First-principles data

| crystal | case | theory | result |
|---|---|---|---|
| activated complex in the gas-phase protolytic reaction between WOF$_{4}$ and CH$_{3}$CH$_{2}$OH that yields WO(CH$_{3}$CH$_{2}$O)F$_{3}$ and HF | via the spin-singlet route | ωB97X-D3(BJ) | W-F distance (breaking bond) 2.21 Å; Mayer bond order of the scissile tungsten–fluorine bond 0.39; H-O distance (breaking bond) 1.20 Å; Mayer bond order of the scissile hydrogen–oxygen bond 0.46; length of the developing tungsten–oxygen bond 2.01 Å; forming-bond W-O Mayer BO 0.74 |
| the gas-phase insertion WOF4 + SiF2 → WO(SiF3)F3 | - | ωB97X-D3(BJ) | internuclear distance R(W-F) of the ruptured bond in the reaction product 3.50 Å; Mayer bond order of the broken W-F bond in the product 0.00; length of the new tungsten–silicon bond in the reaction product 2.57 Å; Mayer bond order (MBO) of the newly formed W–Si bond in the product 0.88; length of the new silicon–fluorine bond in the reaction product 1.58 Å; Mayer bond order (MBO) of the newly formed Si–F bond in the product 1.18 |
| an intermediate of the gas-phase insertion WF6 + GeH2 → W(GeH2F)F5 | singlet, with both the old and the new bonds | ωB97X-D3(BJ) | scissile W–F bond distance 2.26 Å; Mayer bond order of the W–F bond broken in the reaction 0.33; W–Ge distance (bond formed in the reaction) 2.55 Å; Mayer bond order of the W–Ge bond formed in the reaction 0.87; Ge–F distance (bond formed in the reaction) 1.85 Å; Mayer bond order of the Ge–F bond formed in the reaction 0.61 |